Simulation summary

At the r²SCAN level, BrNiOSeV (#59) (remark: the magnetic order is undecided) shows a net magnetic moment of 0.64 μB/atom. According to r²SCAN, Al$_{2}$NiPtSi$_{2}$ (#115) has a net magnetic moment of 0.00 μB/atom. At the r2SCAN+U level, CaNi$_{2}$O$_{18}$P$_{4}$V$_{2}$ (#26) (remark: the magnetic order is undecided) shows a net magnetic moment of 0.15 μB/atom. At the r²SCAN level, P$_{2}$Rh$_{2}$Sr (#139) shows a net magnetic moment of 0.00 μB/atom. According to r²SCAN, C$_{3}$Er$_{3}$Fe$_{2}$ (#62) (remark: 4f moments left out) has a net magnetic moment of 0.00 μB/atom. According to r2SCAN+rVV10, MgBe2S3 (R3m) has a net magnetic moment of 0.00 μB/atom. At the r²SCAN level, C$_{4}$N$_{3}$Ti$_{2}$V$_{5}$ (#166) shows a net magnetic moment of 0.00 μB/atom. According to r²SCAN, ScSnP2 (R-3m) has a net magnetic moment of 0.00 μB/atom.